| formula | space group | system | method | remark | result | expt. |
|---|---|---|---|---|---|---|
| thermal ALD of Ru on Ru(0001) from Ru(C2H5)Cp(CO)2, then O2, then NH3 | - | doses: 10 Pa for 2 s then 100 Pa for 10 s then 100 Pa for 10 s, with 5 s purges | a mean-field microkinetic model on optB88-vdW//rev-vdW-DF2 (worse than guessing on published processes) | this model missed its lab check; the model has no sink for the precursor's carbon, so any that stays limits growth; no growth of Ru, with solid RuO2 favoured; that may be false, as this functional puts deposition too far uphill | net Ru loading per cycle at T = 100 °C 0.00 atoms/nm²; net Ru loading per cycle at T = 200 °C 0.00 atoms/nm² | - |
| Si-terminated C54-TiSi2(111) surface with one Si atom at 4.4 Å depth replaced by P | - | lattice constants ordered a < b < c | RPBE on rescaled rev-vdW-DF2 geometries | the same calculation in rev-vdW-DF2 missed its lab check on pure metals; the clean surface is partly reconstructed | substitution energy of P for Si (P referenced to gas-phase PH3 minus 3/2 H2, Si to solid Si) -0.11 eV | - |
| L12 scandium trialuminide | Pm-3m | - | PBEsol | - | unit cell dimension a 4.071 Å | a = 4.104 Å (cubic) |
| elementary step CH3N(CH)CH2CN(CH2)CH3* + * → CH3N(CH)CH2CN(CH)CH3* + H* on Co(0001) | - | - | harmonic transition-state theory on rev-vdW-DF2 | this method missed its lab check on barriers; the program warned about an electronic state | log10 of the forward rate constant in s⁻¹ at 200 °C 9.2; log10 of the forward rate constant in s⁻¹ at 300 °C 9.9; log10 of the forward rate constant in s⁻¹ at 400 °C 10.4; log10 of the reverse rate constant in s⁻¹ at 300 °C, per site at unit coverages 7.8 | - |
| InGaZnO4 (amorphous, low density, 4.75 g/cm³) | - | O atom (bonded to 2 Ga and 1 Zn at 1.83 to 2.02 Å), quenched structure 3, no defects | HSE06 on r2SCAN geometries | such values missed their lab check; a learned potential made the glass | ¹⁷O QCC (C_Q) 6.08 MHz | - |
| aqueous-phase deprotonation reaction [CoF(H2O)5]²⁺ → [CoF(OH)(H2O)4]⁺ + H⁺ | - | - | LC-ωPBE-D3(BJ)/SMD//B3LYP-D4 with no outer waters and a literature proton hydration energy | the same calculation in ωB97M-V/SMD missed its lab check; the method's mean absolute error on like measurements is 4.1 log units | acid dissociation exponent at 25 °C -1.9 | - |
| bare (0001) face of alpha-phase Al2O3 | - | reaction Al* + Hacnac(g) → Al(acnac)* + H* (on O) (acnac = 4-iminopent-2-en-2-olate) at a top Al atom (originally bonded to 3 O), 1.37 nm^2 surface supercell | rev-vdW-DF2//r2SCAN+rVV10 | not checked against measurements | reaction energy of the ligand's uptake -2.80 eV | - |
| elementary step cyclo[CH(CH2CH3)CH2CH2CH2CH2]* ⟶ cyclo[C(CH2CH3)CH2CH2CH2CH2]* + H* on the Ru/Si-terminated (110) facet of RuSi in the CsCl structure | - | - | rev-vdW-DF2 | this method missed its lab check | ETS − EIS, with the adsorbed reactant as initial state 1.39 eV; ETS − E(gas-phase reactant) 0.63 eV | - |
| otherwise H-covered Si(110) | - | loss peak (mostly the Si-H stretch of SiH bonded to three Si) in the infrared difference spectrum (after less before, reacting groups only, field normal to the surface, 20 cm-1 line width) of the step SiH2Cl* → SiH* + HCl(g) (at two bonded surface atoms (Ge-SiH2Cl and Ge-H)), 1.3 nm² cell | r2SCAN+rVV10 | the product may have lower forms | harmonic vibrational frequency 2130 cm^-1 | - |
| bare Mo(110) | - | dicarbonyl(methylcyclopentadienyl)(nitrosyl)molybdenum adsorbed, 1.12 nm² cell, gas at 10 Pa | transition-state theory on r2SCAN+rVV10 | the adsorbed molecule has a nearly broken bond | base-10 logarithm of the equilibrium fractional coverage of the intact adsorbate at 250 °C, without reactions 0.0 | - |
| gaseous TaF4(OiPr)⁻ | - | doublet, anion of: tetrafluoro(isopropoxo)tantalum | ωB97X-D3(BJ) | - | Hirshfeld ρ_spin(OiPr) 0.07 | - |
| bixbyite In2O3 | Ia-3 | Li on In's site, C2-symmetric In site, charge -2, no free-carrier scattering, 1e20 defects/cm³ | r2SCAN + T-matrix and Boltzmann transport | this method missed its lab check on dopants that give free carriers; the defect's scattering is probably a little low; the change in the bonds probably reaches beyond the atoms calculated; rough, as an atom is too loosely held to be harmonic | lattice thermal conductivity at room temperature with a boundary scattering length of 20 nm 3.32 W/(m K); lattice thermal conductivity at room temperature with a boundary scattering length of 100 nm 5.26 W/(m K); lattice thermal conductivity at room temperature with a boundary scattering length of 1000 nm 8.63 W/(m K) | - |
| reaction N2H4* + Cl* → NH2NH* + HCl* on the W(110) surface | - | - | RPBE//rev-vdW-DF2 | - | Ea relative to separately adsorbed reactants 1.49 eV | - |
| carbon-doped oxide (SiCOH) with one CH3 per Si (amorphous Si22C22O33H66 model) | - | one He atom, in a ring of 14 Si and 14 O atoms at the bottleneck of a single cell, with a closest contact of 2.17 Å (He–H), centered 1.59 Å from the nearest atom in the unperturbed amorphous structure | rev-vdW-DF2 on r2SCAN+rVV10 geometries | not checked against measurements; the glass is a bond-switching model | activation energy for permeation, from the gas phase to the top of the easiest path through the glass 0.27 eV; percolation barrier for diffusion through the glass, measured from the deepest site 0.30 eV | - |
| monoclinic hafnia | P2_1/c | Fe in an interstitial position (Fe_i), charge 0, spin 1, about C1 symmetry, nucleus: O with 4 Hf at 2.16 to 2.32 Å and 1 Fe at 2.41 Å, 2.41 Å from the atom with the most spin | DD-PBE0 on HSE06 geometries | the sign means little, as η is near 1 | ¹⁷O NQCC 0.76 MHz | - |
| α-quartz silica | P3_221 | Ir on the Si site (Ir_Si), net spin moment: 3 μB for charge 0, 2 μB for charge -1, metastable defect configuration for charge -1 | HISS | - | mass-weighted atomic displacement between the relaxed 0 and -1 charge states 3.53 amu^½ Å; max. atomic displacement, 0/-1 0.42 Å | - |
| a-Ga-Zn-O (cation ratio Ga:Zn = 1:5) | - | O atom (bonded to 1 Ga and 2 Zn; 3.79 Å from the defect) at interstitial H (charge -1; as H on metal; nearest metals Zn at 1.6 Å, Zn at 1.8 Å, Zn at 1.9 Å, Zn at 3.3 Å and Zn at 3.4 Å) | r2SCAN | such values missed their lab check; a learned potential made the glass; usually not the lowest form at this charge | ¹⁷O QCC (C_Q) 5.39 MHz; quadrupole asymmetry parameter η 0.57 | - |
| isolated neutral Te–Te atom pair | - | head-on approach along the lowest potential curve found, at the stated c.m. energy | scalar-relativistic PBE0 | not checked against measurements | turning-point distance for a collision energy of 1000 eV 0.744 Å; turning-point distance for a collision energy of 3000 eV 0.534 Å | - |
| amorphous Ga-Zn oxide (Ga:Zn = 2:1) | - | nearest metal to an H on metal at an O vacancy holding two H (charge 0) | HSE06 ΔSCF on r2SCAN geometries | not checked against measurements; a learned potential made the glass | average Ga 2p binding energy shift for 4 sites occupied by Ga, with respect to the Ga average in the defect-free film 0.15 eV; Ga 2p XPS binding-energy shift from the element's average in the defect-free film (lowest of 4 sites occupied by Ga) 0.06 eV; XPS binding-energy shift of Ga 2p from the gallium average in the defect-free film (highest value among 4 sites where the probed atom is Ga) 0.37 eV; dispersion (1 s.d.) of gallium 2p core-level shifts among the 4 such sites occupied by gallium 0.15 eV | - |
| solid Ru(C6H4F3S)(C5H5) | - | molecular crystal, space group P-1, 2 formula units per primitive cell | r2SCAN-D4//rev-vdW-DF2 | the same calculation in rev-vdW-DF2 missed its lab check on differences between like compounds | energy of sublimation in the static-lattice approximation 87.8 kJ mol⁻¹; subl. enthalpy (298 K) 82.0 kJ mol⁻¹; D4 London dispersion contribution to the sublimation energy (no vibrations) 55.3 kJ mol⁻¹ | - |
| gas-phase reaction SiCl3(CH2CH2CH3) + SiH(OSiH3)3 → SiHCl2(CH2CH2CH3) + SiCl(OSiH3)3 | - | second reactant: a molecular model of a hydride; surface modeled: silica | r2SCAN-D4//ωB97X-D3(BJ) | not checked against measurements | molar reaction enthalpy ΔrH at T = 298 K -7.7 kJ mol⁻¹ | - |
| gas-phase reaction Al(CH3)3 + Si(OH)(NH2)3 → Al(OSi(NH2)3)(CH3)2 + CH4 | - | second reactant: a molecular model of a silanol on nitride; surface modeled: silicon nitride | ωB97X-D3(BJ) | the new group bends back onto the metal, which a surface may not allow | interatomic distance R(Al-O) of the newly created bond in the first product 1.80 Å; MBO(Al–O) for the new bond in the first product 0.84; Hirshfeld stockholder charge on the first product's aluminum atom 0.50 e | - |
| η-TiNi3 | P6_3/mmc | r2SCAN lattice parameters and atomic positions | LAK | - | vF (Fermi-surface average) 3.66 ×10⁵ m/s | - |
| cubic CeO2 (cerium dioxide) | Fm-3m | fluorite structure, uniaxial tension along [110], all other stress components relaxed | r2SCAN | past the first instability in r2SCAN | transverse strain along [001] at 15% tensile strain -1.3 %; transverse strain along [001] at 17.5% tensile strain -1.4 %; transverse strain along [001] at 20% tensile strain -1.4 %; transverse strain along [001] at 22.5% tensile strain -1.5 %; transverse strain along [001] at 25% tensile strain -1.4 %; transverse strain along [001] at 27.5% tensile strain -1.3 % | - |